Simulation summary

Task: estimate the r²SCAN+rVV10 result for the reaction O-H* + O-Sb(OEt)2* → (O)2Sb(OEt)* + EtOH (later ligand exchange; following O-H* + Sb(OEt)3 → O-Sb(OEt)2* + EtOH; the grafted Sb is bonded to one O of the surface) on amorphous SiO2 with 4.1 OH per nm² (1.45 nm² cell) (remark: one patch of a glass that a learned potential made).
Answer: zero-point energy correction to the activation energy -0.07 eV and change in the reaction energy on including ZPE, with the products fully separated -0.04 eV